The etch step *InF2 + *O + HF(g) + H2O(g) → *InF2-F + *O-H + H2O(g) (HF splitting its H-F bond over InF2 and O, with H2O as the proton's relay) on fluorinated bixbyite In2O3(111) slab with a bridging F surface density of 3.4 nm⁻² (lateral cell size: 1.78 nm²) was studied in r²SCAN+rVV10 (remark: not checked against measurements; no saddle was found; the barrier from the intact adsorbed state is unknown), where its activation energy relative to the start of the reaction path equals 0.00 eV and its overall activation barrier including desorption (largest uphill energy difference from any state to a later one) equals 0.63 eV.